DFT results

We ran r²SCAN on hcp Ag in P6_3/mmc, no. 194 (+2% (11-20) biaxial strain) and found that its D(E) averaged from about 0.2 eV below to about 0.2 eV above EF is 0.266 states/eV per atom, its average Fermi velocity is 14.44 10⁵ m/s, its strain energy per atom is 6.506 meV atom⁻¹ and its average in-plane stress (tensile positive) is 3.234 GPa.